DFT results

Experiment gives bulk InAs (zincblende, F-43m) a band gap of 0.35 eV (300 K). HSE03 gives the (0 0 1) surface plane of InAs (Pa3̄) (film thickness 11.3 Å) a theoretical energy gap of 0.7 eV.